First-principles data

Q: What does r²SCAN give for the (10-11) facet of IrBa₂O₆ (P6₃mc) (outermost layer Ba, subsurface O and, on the other side, outermost layer Ba, subsurface 3 O)?
A: The mean specific surface energy is 0.62 J m⁻² and the mean tensile surface stress averaged over in-plane directions is 0.5 N/m.

Task: estimate the r²SCAN result for the (101) facet of In₂Cu₂PdNiZr₂ (P-4m2) (outermost layer 2 In, subsurface NiPd and, on the other side, outermost layer 2 Cu, subsurface 2 Zr).
Answer: mean specific surface energy 1.77 J m⁻² and mean tensile surface stress averaged over in-plane directions 1.1 N/m

Q: What does r²SCAN give for the (111) facet of Heusler TiCo₂Ge (outermost layer Ti, subsurface Co and, on the other side, outermost layer Co, subsurface Ge)?
A: The mean specific surface energy is 2.54 J m⁻² and the mean tensile surface stress averaged over in-plane directions is 2.9 N/m.

Task: estimate the r²SCAN result for the (0001) surface of Zr5Sn2C3 (R-3m) (ending in Sn over Zr and C and, on the other side, ending in Zr over C).
Answer: mean specific surface energy 1.95 J m⁻² and mean tensile surface stress averaged over in-plane directions 1.8 N/m

Q: What does r2SCAN+rVV10 give for the (0001) facet of Mo₃WSe₈ (P-6m2) (outermost layer Se, subsurface Mo, Se, Se, Mo, Se, Se and W and, on the other side, outermost layer Se, subsurface Mo, Se, Se and W)?
A: The mean specific surface energy is 0.20 J m⁻², the E_cleav is 24.8 meV/Å² and the mean tensile surface stress averaged over in-plane directions is 0.0 N/m.

Q: What does r²SCAN give for the (011) facet of Al₂GaY₆ (Immm) (outermost layer Ga, subsurface YAl and, on the other side, outermost layer YAl, subsurface 2 Y)?
A: The mean specific surface energy is 1.10 J m⁻² and the mean tensile surface stress averaged over in-plane directions is 0.9 N/m.

Q: What does r2SCAN+rVV10 give for the (11-1) surface of Cu2HgSiTe3S (Cm) (ending in half a plane of Hg over S and, on the other side, ending in half a plane of Hg over Te)?
A: The mean specific surface energy is 0.49 J m⁻² and the mean tensile surface stress averaged over in-plane directions is -0.4 N/m.

Q: What does r²SCAN give for the (010) facet of Co₄La₂Ba₂O₁₁ (Pmmm) (outermost layer Ba₂O₂, subsurface 2 Co and, on the other side, outermost layer 2 Co, subsurface O)?
A: The mean specific surface energy is 0.96 J m⁻² and the mean tensile surface stress averaged over in-plane directions is 2.0 N/m.

Q: What does r²SCAN give for the (01-12) facet of skutterudite Co₂Ge₃S₃ (outermost layer S, subsurface Ge and, on the other side, outermost layer Ge₂S₂, subsurface Co₂GeS)?
A: The mean specific surface energy is 1.27 J m⁻² and the mean tensile surface stress averaged over in-plane directions is -0.3 N/m.

Q: What does r²SCAN give for the (110) facet of Ga₃Ti₂ (P4/m) (outermost layer Ti, subsurface 2 Ga and, on the other side, outermost layer Ga, subsurface TiGa)?
A: The mean specific surface energy is 1.67 J m⁻² and the mean tensile surface stress averaged over in-plane directions is 2.0 N/m.

Task: estimate the r²SCAN result for the (20-1) facet of Cu₃AsSe₃S (Cm) (outermost layer Cu₂SeS, subsurface AsSe₂ and, on the other side, outermost layer Cu, subsurface AsSe₂).
Answer: mean specific surface energy 0.31 J m⁻² and mean tensile surface stress averaged over in-plane directions 0.7 N/m

Q: What does r²SCAN give for the (0001) facet of Ga₂Mg (P6₃/mmc) (outermost layer Mg, subsurface Ga and, on the other side, outermost layer Ga, subsurface Ga)?
A: The mean specific surface energy is 0.82 J m⁻² and the mean tensile surface stress averaged over in-plane directions is 0.6 N/m.

Q: What does r²SCAN give for the (10-10) facet of Co₁₂Hf₂P₇ (P-6) (outermost layer Co, subsurface P, Co and Co and, on the other side, outermost layer Co, subsurface P and Hf)?
A: The mean specific surface energy is 2.05 J m⁻² and the mean tensile surface stress averaged over in-plane directions is 1.1 N/m.

Task: estimate the r²SCAN result for the (110) facet of Cr23C6-type Al₃Co₂₀B₆ (outermost layer Co, subsurface 4 Co and, on the other side, outermost layer Co₆Al₃B₂, subsurface Co).
Answer: mean specific surface energy 2.53 J m⁻² and mean tensile surface stress averaged over in-plane directions 1.9 N/m

Q: What does r2SCAN+rVV10 give for the (001) facet of In₂CuAgTe₄ (I-4) (outermost layer half a layer of Te, subsurface CuIn and, on the other side, outermost layer half a layer of Te, subsurface AgIn)?
A: The mean specific surface energy is 0.59 J m⁻² and the mean tensile surface stress averaged over in-plane directions is 0.6 N/m.

Task: estimate the r²SCAN result for the (111) facet of UB₁₂ (uranium dodecaboride) (Fm-3m) (outermost layer 6 B, subsurface 3 B and, on the other side, outermost layer 3 B, subsurface U).
Answer: mean specific surface energy 3.18 J m⁻² and mean tensile surface stress averaged over in-plane directions 0.7 N/m

Task: estimate the r²SCAN result for the (0001) surface of NdGa2 (P6/mmm) (ending in Nd over 2 Ga and, on the other side, ending in 2 Ga over Nd).
Answer: mean specific surface energy 1.55 J m⁻² and mean tensile surface stress averaged over in-plane directions -0.7 N/m

Q: What does r²SCAN give for the (100) facet of IrInO₄ (P2₁/c) (outermost layer half a layer of O, subsurface In and, on the other side, outermost layer half a layer of O, subsurface O and Ir)?
A: The mean specific surface energy is 1.74 J m⁻² and the mean tensile surface stress averaged over in-plane directions is 0.9 N/m.

Q: What does r2SCAN+rVV10 give for the (100) facet of KF·2H₂O (Pmc2₁) (outermost layer 0.5 F (out of FH₂O), subsurface H and, on the other side, outermost layer F₀.₅H₂O (out of FH₂O), subsurface H)?
A: The mean specific surface energy is 0.34 J m⁻², the energy of filled surface states above the top of the valence band is 0.15 eV and the mean tensile surface stress averaged over in-plane directions is 0.6 N/m.

Task: estimate the r²SCAN result for the (021) facet of Ni₅EuAs₃ (Cmcm) (outermost layer Ni, subsurface Eu and, on the other side, outermost layer Eu, subsurface Ni).
Answer: mean specific surface energy 1.38 J m⁻² and mean tensile surface stress averaged over in-plane directions 0.8 N/m

Q: What does r²SCAN give for the (100) facet of cubic Ti₂CuS₄ (outermost layer half a layer of Cu, subsurface Ti₂S₄)?
A: The mean specific surface energy is 0.56 J m⁻² and the mean tensile surface stress averaged over in-plane directions is 0.2 N/m.

Q: What does r²SCAN give for the (100) facet of Ga₃RhY₂ (Cm) (outermost layer Y, subsurface RhGa and, on the other side, outermost layer Y, subsurface Ga)?
A: The mean specific surface energy is 1.51 J m⁻² and the mean tensile surface stress averaged over in-plane directions is 2.1 N/m.

Q: What does r²SCAN give for the (100) facet of Tc₇U₄Si₆ (Im-3m) (outermost layer U₄Tc₂, subsurface Si and, on the other side, outermost layer Si, subsurface Tc₅Si₄)?
A: The mean specific surface energy is 2.31 J m⁻² and the mean tensile surface stress averaged over in-plane directions is 3.0 N/m.

Q: What does r²SCAN give for the (10-10) surface of LaAg3Al2 (P6/mmm) (ending in Al over 2 Ag and, on the other side, ending in LaAg over Al)?
A: The mean specific surface energy is 1.19 J m⁻² and the mean tensile surface stress averaged over in-plane directions is 0.8 N/m.

Task: estimate the r²SCAN result for the (011) facet of Fe₃B₄ (Immm) (outermost layer Fe, subsurface B and, on the other side, outermost layer B, subsurface Fe).
Answer: mean specific surface energy 2.82 J m⁻² and mean tensile surface stress averaged over in-plane directions 2.4 N/m

Q: What does r²SCAN give for the (100) facet of Sn₇Co₅ (I4mm) (outermost layer 2 Sn, subsurface Co and, on the other side, outermost layer Co₃Sn₃, subsurface 2 Sn)?
A: The mean specific surface energy is 0.98 J m⁻² and the mean tensile surface stress averaged over in-plane directions is 1.3 N/m.

Q: What does r²SCAN give for the (10-10) facet of hexagonal vanadium disilicide (outermost layer V, subsurface 2 Si and, on the other side, outermost layer 2 Si, subsurface Si)?
A: The mean specific surface energy is 2.36 J m⁻² and the mean tensile surface stress averaged over in-plane directions is 1.4 N/m.

Task: estimate the r²SCAN result for the (20-1) surface of ScAgAu3 (Cm) (ending in Au over Au and Sc and, on the other side, ending in Au over Ag).
Answer: mean specific surface energy 1.30 J m⁻² and mean tensile surface stress averaged over in-plane directions 1.2 N/m

Task: estimate the r²SCAN result for the (10-11) facet of Nb₃NiS₆ (P6₃22) (outermost layer half a layer of Nb, subsurface S, S, Nb, S and Ni and, on the other side, outermost layer half a layer of Nb, subsurface S, S, Nb, S, S, Nb, S, S, Nb, S and Ni).
Answer: mean specific surface energy 1.35 J m⁻² and mean tensile surface stress averaged over in-plane directions 0.6 N/m

Task: estimate the r2SCAN+rVV10 result for the (311) facet of Sr₈N₄S (F-43m) (outermost layer N (out of 3 N), subsurface 2 Sr and, on the other side, outermost layer Sr, subsurface Sr, S, 2 N (out of 3 N) and Sr).
Answer: mean specific surface energy 0.65 J m⁻² and mean tensile surface stress averaged over in-plane directions 0.6 N/m

Task: estimate the r²SCAN result for the (100) facet of PtNi₃Si₄ (P2₁/m) (outermost layer 2 Si, subsurface 4 Ni and, on the other side, outermost layer Si, subsurface Si and Ni₂Pt₂).
Answer: mean specific surface energy 2.13 J m⁻² and mean tensile surface stress averaged over in-plane directions 2.3 N/m

Q: What does r²SCAN give for the (100) facet of Sn₅Li₂ (P4/mbm) (outermost layer Sn, subsurface Sn and Li and, on the other side, outermost layer Sn, subsurface Li)?
A: The mean specific surface energy is 0.48 J m⁻² and the mean tensile surface stress averaged over in-plane directions is 0.6 N/m.